Simulation summary

Compound & Space group & Case & Functional & Electronic DOS in a window of about ±0.2 eV centered on the Fermi energy [states/eV per atom] & Spin polarization near the Fermi level [%] & Maximum site-projected spin moment [Bohr magnetons] \\
\hline
tetragonal Fe1 Mn2 Ni2 Pd1(110) & P4mm, No. 99 & 7.7 Å thick film & r2SCAN+rVV10 & 0.480 & -44.18 & 4.266 \\